Calculations on V_N^0 (site 1 of 2) in TiMoN (P31m, no. 157) (27-atom cell) with PBE yield an electronic density of states near the Fermi level (within about 0.4 eV) of 0.574 states/eV per atom.
With PBE, we obtain for F_O (next to 2 Ir and 1 Ru) in TiRuIr2O8 (Pmmm, no. 47) (1 in 16) (remark: doubtful: the average over energy may be far from the value at the Fermi level itself, and can even change the other way) an electronic density of states near the Fermi level (within about 0.4 eV) of 0.521 states/eV per atom.
Calculations on Na2CuTiS4 (P-6m2, no. 187) with r2SCAN+rVV10 yield an electronic density of states near the Fermi level (within about 0.4 eV) of 0.518 states/eV per atom.
With PBEsol, we obtain for As_Ge in YAl2Ge2 (P-3m1, no. 164) (1 in 12) an electronic density of states near the Fermi level (within about 0.4 eV) of 0.316 states/eV per atom.
With PBE, we obtain for Cu_i^0 in Al2Cu (P-3m1, no. 164) (27-atom cell) an electronic density of states near the Fermi level (within about 0.4 eV) of 0.268 states/eV per atom.
Calculations on IrCoCu2Al4 (Cmm2, no. 35) with PW91 yield an electronic density of states near the Fermi level (within about 0.4 eV) of 0.104 states/eV per atom.
With SCC-DFTB (tight binding), we obtain for 4H-metallic silver (P63/mmc, no. 194) an electronic density of states near the Fermi level (within about 0.4 eV) of 0.336 states/eV per atom.
With r2SCAN, we obtain for Al_In (6-fold site) in shandite-type Ni3In2S2 (1 in 8) an electronic density of states near the Fermi level (within about 0.4 eV) of 0.417 states/eV per atom.
With LAK, we obtain for La_Y (10-fold site) in Y5Ir3 (P4/ncc, no. 130) (1 in 20) an electronic density of states near the Fermi level (within about 0.4 eV) of 0.620 states/eV per atom.
With LDA, we obtain for As substituting for Si (site 2 of 5) in CSi5 (P3m1) (1 in 20) an electronic density of states near the Fermi level (within about 0.4 eV) of 0.161 states/eV per atom.
Calculations on Cr_Mn in Cu3Au-type MnPt3 (1 in 8) with PBE yield an electronic density of states near the Fermi level (within about 0.4 eV) of 0.883 states/eV per atom, a spin polarisation near the Fermi level of 35.31 %, a total magnetization of the cell of 32.71 μB and a max. atomic spin moment ms of 3.838 μB.
Calculations on V_Mo^0 in C15 HfMo2 (24-atom cell) with PBE yield an electronic density of states near the Fermi level (within about 0.4 eV) of 0.765 states/eV per atom.
With PBEsol, we obtain for Na4Cu2Ti2S7Cl (P3m1) (far pair) (remark: doubtful) an electronic density of states near the Fermi level (within about 0.4 eV) of 0.365 states/eV per atom.
Calculations on CdGeS2 (Pm, no. 6) with r2SCAN (remark: doubtful) yield an electronic density of states near the Fermi level (within about 0.4 eV) of 0.063 states/eV per atom.
With PBE, we obtain for Hf_Ti in TiAg3 (Pm-3m, no. 221) (25% Hf) an electronic density of states near the Fermi level (within about 0.4 eV) of 1.538 states/eV per atom, a total magnetization of the cell of 0.022 μB, a max. atomic spin moment ms of 0.006 μB and a spin polarisation near the Fermi level of 37.04 %.
Calculations on InSb2Ga6Al3P12 (C2) with rev-vdW-DF2 yield an electronic density of states near the Fermi level (within about 0.4 eV) of 0.139 states/eV per atom.
Calculations on Mn_Fe in B2 iron rhodium (25% Mn) with PBEsol yield an electronic density of states near the Fermi level (within about 0.4 eV) of 0.939 states/eV per atom, a spin polarisation near the Fermi level of -31.11 %, a total magnetization of the cell of 17.27 μB and a max. atomic spin moment ms of 3.517 μB.
Calculations on Ta3Sn (Pm-3n, no. 223) with LAK (remark: doubtful: the average over energy may be far from the value at the Fermi level itself, and can even change the other way) yield an electronic density of states near the Fermi level (within about 0.4 eV) of 0.817 states/eV per atom.
With LDA, we obtain for Ga_Li in hexagonal close-packed elemental lithium (1 in 36) an electronic density of states near the Fermi level (within about 0.4 eV) of 0.434 states/eV per atom.
Calculations on P_C (next to 4 Nb and 2 Ta) in TaNbC (P2/m, no. 10) (1 in 8) with PBEsol yield an electronic density of states near the Fermi level (within about 0.4 eV) of 0.414 states/eV per atom.
Calculations on Cl substituting for Se (site 1 of 3) in SnPt2Se6 (P-3m1) (1 in 24) with r2SCAN+D3(BJ) yield an electronic density of states near the Fermi level (within about 0.4 eV) of 0.164 states/eV per atom.
Calculations on v_Si^0 (next to 3 Mo, 5 Si and 2 W) in VWMo2Si8 (I-4m2, no. 119) (24-atom cell) with PW91 yield an electronic density of states near the Fermi level (within about 0.4 eV) of 0.439 states/eV per atom.
With PBEsol, we obtain for a neutral Ge vacancy in Si3C2Ge (P21) (24-atom cell) an electronic density of states near the Fermi level (within about 0.4 eV) of 0.152 states/eV per atom.
Calculations on corundum-type dititanium trioxide with AM05 (remark: doubtful) yield an electronic density of states near the Fermi level (within about 0.4 eV) of 0.466 states/eV per atom.
Calculations on WAu (Pm-3m) with WC yield an electronic density of states near the Fermi level (within about 0.4 eV) of 1.210 states/eV per atom.
With PBE, we obtain for Ca2Pb3SnSb2 (P-4m2, no. 115) an electronic density of states near the Fermi level (within about 0.4 eV) of 0.542 states/eV per atom.
With WC, we obtain for O_N in molybdenum mononitride (P63/mmc, no. 194) (1 in 16) an electronic density of states near the Fermi level (within about 0.4 eV) of 0.455 states/eV per atom.
Calculations on V_Al^0 in Ti4AlC2As (P-6m2, no. 187) (32-atom cell) with optB88-vdW yield an electronic density of states near the Fermi level (within about 0.4 eV) of 0.615 states/eV per atom.
Calculations on I_Se (next to 3 Sn) in TaSnSe4 (P-3m1, no. 164) (1 in 16) with PBE+D3(BJ) yield an electronic density of states near the Fermi level (within about 0.4 eV) of 0.428 states/eV per atom.
With LDA, we obtain for Mg17Tl6Al6 (C2, no. 5) (remark: doubtful) an electronic density of states near the Fermi level (within about 0.4 eV) of 0.344 states/eV per atom.
With PBE, we obtain for Zn_Ni in PtNiGe (I-4m2, no. 119) (12.5% Zn) an electronic density of states near the Fermi level (within about 0.4 eV) of 0.382 states/eV per atom.
With PBE, we obtain for NbSiAs (P4/nmm) an electronic density of states near the Fermi level (within about 0.4 eV) of 0.243 states/eV per atom.